Calculated properties

1. Na12S7SeZn2 [P3m1]: LDA (remark: doubtful: it includes the strain energy of another functional's geometry) excess enthalpy over a mechanical mixture of P63mc Na6ZnSe4 and P63mc Na6ZnS4 1.810 meV/atom